Calculations on the point defect S(Se) (6-fold site) in Sb10Se3 [R-3m, #166] (1 in 12) with LDA (remark: doubtful: it includes the strain energy of another functional's geometry) yield a substitution energy of -0.09 eV.
With r²SCAN, we obtain for Sn substituting for Al in ZrNb2Al [P4/mmm] (1 in 8) a density of states within about 0.4 eV of the Fermi level of 0.875 states/eV per atom.
Calculations on CrPd8 [I4/mmm, #139] with PBEsol (remark: not the ground state) yield an elastic constant C13 of 172.2 GPa, an elastic constant C33 of 246.4 GPa, an elastic constant C44 of 91.47 GPa, a largest spin moment on one atom of 2.569 μB, a Poisson's ratio (Hill average) of 0.352 and a longitudinal speed of sound in a polycrystal of 4.946 km/s.
With LDA, we obtain for the point defect Ag(Pt) (next to 12 Pt) in Pt7Pd [Fm-3m, #225] (1 in 28) a density of states within about 0.4 eV of the Fermi level of 1.533 states/eV per atom.
With AM05, we obtain for the neutral point defect V(Cl) in CsCdTlCl6 [P312, #149] (27-atom cell, from the pure elements) (remark: doubtful: it includes the strain energy of another functional's geometry) a defect formation energy of 1.34 eV.
With r2SCAN+D3(BJ), we obtain for the (010) Al2AsSb surface [Pmc21, #26] (14.4 Å film) an electron affinity of 3.99 eV.
Calculations on W2MoS4Te2 [Cm] with LDA yield a mean electron mass of 0.61 m_e.
Calculations on a neutral Li interstitial in Ag3As2O8 [P-1] (26-atom cell, from the pure elements) with PBEsol yield a defect formation energy of -3.57 eV.
With r²SCAN, we obtain for the (110) AuCu4 surface [I4/m, #87] (12.4 Å film) a work function of 4.31 eV.
Calculations on the point defect Ag(Ge) (site 2 of 2) in ScGe2BiSe5 [P3m1, #156] (1 in 8) with LAK (remark: doubtful: it includes the strain energy of another functional's geometry) yield a substitution energy of -0.07 eV.
Calculations on a neutral Zn vacancy in TlZnCl3 [C2/m] (30-atom cell, from the pure elements) with LDA (remark: doubtful: it includes the strain energy of another functional's geometry) yield a defect formation energy of 4.65 eV.
Calculations on MgRuGa [Amm2, #38] with PBEsol yield a density of states within about 0.2 eV of the Fermi level of 0.382 states/eV per atom, a shear modulus (Hill average) of 68.60 GPa, a Young's modulus (Hill average) of 175.7 GPa, a Poisson's ratio (Hill average) of 0.281, a longitudinal speed of sound in a polycrystal of 5.522 km/s and a transverse speed of sound in a polycrystal of 3.049 km/s.
With HSE06, we obtain for the neutral point defect V(Se) (next to 3 Mn) in LiZrMn2Se6 [P-3m1, #164] (30-atom cell, from the pure elements) (remark: doubtful: it includes the strain energy of another functional's geometry) a defect formation energy of 0.11 eV.
With r²SCAN, we obtain for Au3In4 [I-43d, #220] a lattice constant a of 8.479 Å.
With mBEEF, we obtain for the (101) Ca4PtAu surface [P4/mmm, #123] (4.0 Å film) a work function of 2.64 eV.
Calculations on a neutral Al-on-Sc antisite (site 2 of 2) in YSc3Al2N6 [C2/m] (36-atom cell, from the pure elements) with rev-vdW-DF2 (remark: doubtful: it includes the strain energy of another functional's geometry) yield a defect formation energy of 2.13 eV.
Calculations on Cs2AuCuSe2 [C2/m, #12] with PET-OMAD-S (machine-learned potential) yield a lowest optical phonon at the zone centre (negative if imaginary) of 25.23 cm⁻¹.
With PBEsol, we obtain for Cs4H3Br [Pmmm, #47] a bulk modulus of 11 GPa.
With r²SCAN, we obtain for the (110) Sc2RuSn surface [P4/mmm, #123] (4.5 Å film) a work function of 3.73 eV.
Calculations on InCuSnS3 [Ama2, #40] with MACE-MPA-0 (machine-learned potential) yield a volume of 21.4 Å³/atom.
Calculations on Sc6WSb2 [P-62m, #189] with PBEsol yield a shear modulus (Hill average) of 46.63 GPa, a Young's modulus (Hill average) of 116.8 GPa, an elastic constant C11 of 140.4 GPa, an elastic constant C12 of 53.20 GPa, an elastic constant C13 of 53.08 GPa and an elastic constant C33 of 112.3 GPa.
Calculations on the (110) Cs2Rh2NiS4 surface [Fmmm, #69] (5.1 Å film) with HSE03 yield a largest spin moment on one atom of 0.922 μB.
With MACE-MPA-0 (machine-learned potential), we obtain for Zn5S2SeTe2 [I-4m2, #119] an energy of formation of -0.62 eV/atom.
With LDA, we obtain for Ta3Mo2 [I4/mmm, #139] a density of states within about 0.4 eV of the Fermi level of 0.893 states/eV per atom.